At the rVV10 level, MgO₆Sn₅ (Pmm2, orthorhombic) shows a hole mass (harmonic mean over directions) of 1.081 m_e, a shear modulus (Hill average) of 19.88 GPa, a Young's modulus (Hill average) of 50.05 GPa and a Poisson's ratio (Hill average) of 0.259.

According to DFT (LDA), Ga4TeSe2S (Cm) has a hole mass (harmonic mean over directions) of 0.211 m_e and an energy of mixing from Ga4Se3S and Ga4Te3S in the Cm structure of 12.13 meV/atom.